DFT results

Formula	Space group	System	Functional	Remark	Result
O vacancy near the amorphous HfO2/amorphous SiO2 interface	-	2.7 Å into the amorphous HfO2 from interface 1, total charge 0, reaction: the O vacancy + H2 → 2 H on its cations	HISS	one path at one site in one model; an end point may not be fully relaxed; more than one step, with one saddle converged; the path dips below its end; not checked against measurements	reverse barrier 3.03 eV
O vacancy in the vicinity of the a-InGaZnO4/a-SiO2 interface (model no. 2)	-	3.4 Å into the amorphous InGaZnO4 from interface 2	HISS	one site in one model; the glass itself may hold the carrier; includes a wider rearrangement of the stack; a lower structure may be missing; the same calculation in HSE06 missed its lab check	Fermi level above the amorphous InGaZnO4 VBM at which charge states +2 and 0 have equal formation energy 2.86 eV
amorphous InGaZnO4	-	O atom (bonded to 1 In, 1 Ga and 1 Zn; 2.85 Å from the defect) at an O vacancy holding one H (charge +1; as H on metal; the missing O was bonded to 3 In and 1 Ga; nearest metals In at 2.1 Å, In at 2.2 Å, Ga at 2.3 Å, In at 2.3 Å and Ga at 3.3 Å)	HSE06 on r2SCAN geometries	such values missed their lab check; a learned potential made the glass	oxygen-17 quadrupolar coupling C_Q 5.96 MHz
reaction CH3CH(CH3)NCHCNC(CH2)CH3(a) → CH3CH(CH2)NCHCNC(CH2)CH3(a) + H(a) on δ-Ni2Si(100), Ni termination, b < a < c axis convention	-	-	rev-vdW-DF2	-	C–H distance in the transition state, breaking bond 1.64 Å; ν‡ (magnitude of the imaginary frequency, fixed slab) 865 cm^-1; transition-state net Bader charge of the adsorbate -1.11 e; ΔZPE‡ (forward) -0.15 eV
non-crystalline Ta2O5 with 4.7 surface OH groups per square nanometer	-	reaction O-[C4H12NSi]* + Hf(NMe2)4 → O-Hf(NMe2)3* + [C4H12NSi]NMe2 (Hf(NMe2)4 = tetrakis(dimethylamido)hafnium) at a full inhibitor layer of bis(dimethylamino)dimethylsilane (bound by SiMe2(NMe2)2 + H* → SiC4H12N* + C2H7N; 3.1 per nm²), less one molecule per cell,, 1.27 nm² cell	ωB97M-V//r2SCAN+rVV10	not checked against measurements; from a constrained structure, not a true saddle; one patch of a glass that a learned potential made; other bonds change too; the slab has a lower form; the true top may be higher	transition-state energy referenced to the reactants at infinite separation 0.21 eV; activation barrier from the adsorbed state 1.24 eV
monoclinic HfO2	P21/c	sodium-on-hafnium substitution, charge -2, spin 1/2, about C1 symmetry, nucleus: O with 2 Hf at 2.04 to 2.10 Å, 1 O at 2.15 Å and 1 Na at 2.36 Å, with the most spin	r2SCAN on HSE06 geometries	this charge is never the stable one	nuclear quadrupole coupling constant of ¹⁷O -11.0 MHz; Voronoi spin population of the atom 0.656 electrons
electron-impact ion-pair formation from gas-phase MoOFCl giving MoOF⁺ and Cl⁻	-	-	PBE0-D3(BJ)//ωB97X-D3(BJ)	not checked against measurements	thermochemical threshold at 0 K 9.33 eV
gas-phase dissociative ionization e⁻ + AlMe(AsH3) → Al(AsH3) + CH3⁺ + 2 e⁻	-	-	r2SCAN-D4//ωB97X-D3(BJ)	not checked against measurements	thermochemical threshold at 0 K 12.73 eV